Simulation summary

r2SCAN with HSE06's shift predicts that amorphous SiO0.27N1.153 (remark: a learned potential made the glass) has a calculated optical gap E_opt from Tauc extrapolation of 4.62 eV and a refractive index at 633 nm of 1.961.